Task: estimate the r2SCAN+rVV10 result for the reaction MoOF4 → MoOF3* + F* at a full inhibitor layer of butanethiol (bound by BuSH → C4H9S* + ½ H2; 5.6 per nm²) on bare (100) face of TiN (slab cell with a surface area of 1.78 nm²) (remark: other bonds change too; the inhibitors move aside, over an unknown barrier; the reference layer relaxed to a lower form).
Answer: reacting Mo-F distance at the transition state 2.32 Å, reacting Mo-Ti distance at the transition state 2.52 Å and reacting F-Ti distance at the transition state 2.05 Å

Task: estimate the B2GP-PLYP-D3(BJ)//ωB97X-D3(BJ) result for gaseous IrO2Cl2 (name: dichlorodioxoiridium) (remark: not checked against measurements; the double hybrid and the other functionals disagree).
Answer: anion vertical detachment energy 6.61 eV

Q: What does transition-state theory on optB88-vdW//r2SCAN+rVV10 give for the reaction CoCp2 → Co(C5H5)* + C5H5* (CoCp2 = bis(cyclopentadienyl)cobalt) at a full inhibitor layer of aniline (bound by aniline → C6H6N* + ½ H2; 2.0 per nm²) on bare Co(0001) slab (1.47 nm² surface unit cell, gas-phase pressure of 10 Pa) (remark: not checked against measurements; a surface atom is drawn up, over an unknown barrier; an upper limit; from a constrained structure, not a true saddle; its electronic state is in doubt; the true top may be higher; with estimated vibrations)?
A: The log10 of the rate constant of the reaction from the adsorbed state in s⁻¹ (250 °C) is -15.8.

Q: What does harmonic transition-state theory on optB88-vdW//rev-vdW-DF2 give for CHCHCHCCHCHO* + O* → CHCHCHCCHCO* + OH* on Ir(111) (remark: the same calculation in rev-vdW-DF2 missed its lab check on barriers)?
A: The log10 of the forward rate constant in s⁻¹ (200 °C, per site at unit coverages) is -4.4, the log10 of the forward rate constant in s⁻¹ (300 °C, per site at unit coverages) is -1.4, the log10 of the forward rate constant in s⁻¹ (400 °C, per site at unit coverages) is 0.8 and the log10 of the backward rate constant in s⁻¹ (300 °C, per site at unit coverages) is -2.7.

Q: What does r2SCAN on r2SCAN+rVV10 geometries give for a surface Zn atom (bonded to 3 O, and to N of the adsorbate; 1.6 Å below the adsorbate-free surface's top heavy atom) beside intact adsorbed NH3 on bare amorphous InGaZnO4 substrate (surface coverage 0.86 nm⁻²) (remark: one small patch, and a learned potential made the glass)?
A: The Bader charge of Zn (ground state) is 1.28 e and the Bader charge of Zn (with the core hole, counting its charge) is 1.88 e.

Task: estimate the r²SCAN result for an O atom (bonded to 1 In and 3 Ga; to 1 In and 2 Ga without the defect; 3.07 Å from the defect) at an O vacancy holding two H (charge +2; as one H on metal and a hydroxyl; the missing O was bonded to 3 Ga; nearest metals Ga at 2.0 Å, Ga at 2.2 Å, Ga at 2.6 Å, Ga at 3.2 Å and Ga at 3.4 Å) in amorphous In-Ga oxide (In:Ga = 1:5) (remark: not checked against measurements; a learned potential made the glass; without the cell's charged background, about 0.2 eV higher per unit of positive charge; with the core hole its sign may differ).
Answer: initial-state O 1s binding-energy shift (relative to its element's mean in the defect-free film) 0.22 eV and initial-state O 1s binding-energy shift (relative to the same atom without the defect) 0.54 eV

Q: What does PBEsol ΔSCF on r2SCAN+rVV10 geometries give for an F atom (in CF2; bonded to C; one of 2 alike) of reacted CF2 (inserted into a surface Si-O bond) on amorphous SiO2 after drying, with 1.4 free OH/nm² and exposed, strained Si centers (surface coverage 0.69 nm⁻²) (remark: its lab check passed, but had no case like this; one small patch, and a learned potential made the glass; the surface is metastable, as it has a lower form; other products may be lower)?
A: The core-level F 1s binding energy (from the vacuum level of the adsorbate-free surface, calibrated to one measured line) is 692.81 eV.

Task: estimate the transition-state theory on r2SCAN+rVV10 result for the reaction N-H* + hexyne → N-(hexyne·H)* (hexyne = 3-hexyne) on amorphous Si3N4 with 4.3 NH2 and 4.3 NH per nm² (1.16 nm² cell, gas at 10 Pa) (remark: this method missed its lab check on sticking probabilities; its edge-sharing tetrahedra may be unusually reactive; one patch of a glass that a learned potential made; the slab has a lower form).
Answer: log10 of the net rate per site in s⁻¹, ignoring competing reactions (150 °C) -16.0, log10 of the net rate per site in s⁻¹, ignoring competing reactions (250 °C) -13.3, log10 of the net rate per site in s⁻¹, ignoring competing reactions (350 °C) -11.4 and log10 of the net rate per site in s⁻¹, ignoring competing reactions (450 °C) -10.0